Hf3Ru4Zn [R-3m, #166] was studied in PET-OMat-S (machine-learned potential), where its volume equals 16.2 Å^3/atom.